First-principles data

With r2SCAN on HSE06 geometries, we obtain for a native C interstitial paired with antisite Si on the C sublattice in 4H-silicon carbide (4H polytype, charge +1, spin 1/2, on the quasi-cubic site of C, about Cs symmetry, nucleus: C with 1 C at 1.43 Å and 3 Si at 1.81 to 1.85 Å, 1.43 Å from the atom with the most spin) (remark: this charge is never the stable one; in a test radical the isotropic part was over 25% off the all-electron value) a carbon-13 contact hyperfine coupling of -7.14 MHz and an axial component b of the carbon-13 hyperfine tensor (A∥ = a + 2b) of 6.54 MHz.
With hybrid DFT (HSE06), we obtain for Y on a lattice site in diamond (carbon) (charge 0, spin 1/2, about Cs symmetry, nucleus: C with 4 C at 1.49 to 1.59 Å and 1 Y at 2.43 Å, 1.49 Å from the atom with the most spin, mean of 2 alike) a carbon-13 contact hyperfine coupling of -13.9 MHz, an axial component b of the carbon-13 hyperfine tensor (A∥ = a + 2b) of 1.18 MHz, a net spin within the atom's Voronoi cell of -0.001 electrons, a s-orbital spin population in the atom's PAW sphere of -0.002 electrons and a l = 1 component of the spin population in the atom's PAW sphere of -0.007 electrons.